Relaxed structures from a DFT study of the aqueous cleavage of the Si-Ge bond of Si(GeH3)(OH)2-GeH3 (a cluster model of SiGe) by OH⁻; 1 further explicit water

They can include metastable forms and fragments. Learned potentials proposed many of the starting structures.

The reactants' complex (2 Ge, 11 H, 4 O and 1 Si atoms, charge -1, singlet), relaxed in B3LYP-D4 in a continuum of water:
18
pbc="F F F"
O -0.544 1.396 -0.741
Si -0.711 -0.114 -0.262
O -0.688 -0.324 1.402
Ge 1.085 -1.479 -1.13
Ge -2.812 -1.094 -0.907
O 1.634 0.832 2.354
O 1.445 2.663 0.346
H 0.648 2.211 -0.103
H 1.114 3.515 0.664
H 1.168 -1.465 -2.68
H 2.478 -1 -0.636
H 0.995 -2.978 -0.733
H -4.034 -0.338 -0.324
H -3 -1.094 -2.445
H -2.962 -2.571 -0.46
H 2.399 0.271 2.157
H 1.655 1.544 1.661
H 0.13 0.025 1.835

The products' complex (2 Ge, 11 H, 4 O and 1 Si atoms, charge -1, singlet), relaxed in B3LYP-D4 in a continuum of water:
18
pbc="F F F"
O -2.324 -2.4 -0.18
Si -1.229 -1.142 -0.024
O -1.656 -0.653 1.52
Ge 0.957 -2.131 0.09
Ge 0.524 2.694 0.987
O -1.307 -0.022 -1.135
O 0.835 0.742 -2.446
H -2.324 -2.856 -1.034
H -1.298 0.203 1.798
H 2.077 -1.116 0.429
H 1.38 -2.79 -1.249
H 1.066 -3.251 1.158
H 1.175 3.745 1.906
H 0.559 3.196 -0.467
H -0.936 2.475 1.421
H 0.022 0.449 -1.926
H 1.187 1.49 -1.941
H 1.293 1.368 1.095

An intermediate (2 Ge, 11 H, 4 O and 1 Si atoms, charge -1, singlet), relaxed in B3LYP-D4 in a continuum of water:
18
pbc="F F F"
O 0.641 -0.579 2.156
Si 0.037 0.047 0.7
O -1.28 1.113 0.782
Ge -1.801 -1.825 0.611
Ge 0.836 -0.732 -1.441
O 1.263 1.316 0.702
O 1.163 3.086 -1.365
H 0.138 -1.322 2.515
H -1.012 2.044 0.727
H -1.378 -3.308 0.297
H -2.68 -2.045 1.901
H -2.917 -1.604 -0.471
H 1.882 0.132 -2.205
H -0.339 -0.95 -2.432
H 1.487 -2.134 -1.288
H 1.374 1.769 1.553
H 1.212 2.452 -0.604
H 1.373 2.541 -2.138

An intermediate (2 Ge, 11 H, 4 O and 1 Si atoms, charge -1, singlet), relaxed in B3LYP-D4 in a continuum of water:
18
pbc="F F F"
O -2.116 -0.494 -0.335
Si -0.9 -1.516 0.083
O -1.714 -2.912 0.419
Ge 0.326 -0.689 1.958
Ge -0.753 2.551 -0.607
O 0.131 -1.844 -1.153
O 1.923 0.095 -1.722
H -1.835 0.463 -0.443
H -1.193 -3.704 0.62
H 1.267 0.464 1.552
H 1.201 -1.799 2.586
H -0.613 -0.159 3.063
H -0.23 3.341 0.681
H -1.142 3.872 -1.423
H 0.714 2.456 -1.268
H 1.464 0.943 -1.548
H 2.658 0.085 -1.089
H 0.812 -1.152 -1.373
